Task: estimate the AM05 result for NbMo2SiC4 in P3m1 (P3m1 order with 20% unlike pairs).
Answer: calculated energy gap 0.00 eV